DFT results

Cl₃₂Li₂₄Mn₃Sn (space group I4/mmm, No. 139) was studied in r²SCAN+U, where its bulk modulus equals 30 GPa.